DFT results

[PBEsol] zincblende BeSe, carbon dopant on a beryllium site, 1-in-27 replacement: substitutional energy = 6.3 eV
[r2SCAN] YScInN₃ (C2), titanium dopant on an indium site (site 1 of 2), 1-in-6 replacement: substitutional energy = -3.0 eV
[HSE06] ZrCuGeAs (P4/nmm), silver dopant on a copper site, 1-in-8 replacement: substitutional energy = 0.7 eV
[MACE-MPA-0 (machine-learned potential)] ZrTaCoSi₂ (I4̄m2), platinum dopant on a cobalt site, 1-in-5 replacement: substitutional energy = -0.7 eV
[HSE06] Hf₃Ge₂ (P4/mbm), gold dopant on a hafnium site (6-fold site), 1-in-18 replacement: substitutional energy = 2.6 eV
[LDA] chalcopyrite CdSnP₂, magnesium dopant on a tin site, 1-in-8 replacement (remark: doubtful: it includes the strain energy of another functional's geometry): substitutional energy = 0.7 eV
[rVV10] LiMn3S4F2 (P-3m1), Sn substituting for Mn (next to 3 F and 3 S), 1 in 9: substitutional energy = 1.0 eV
[r2SCAN] YRh4Ga6 (P-6m2), Cu substituting for Rh (9-fold site), 1 in 12: substitutional energy = 1.3 eV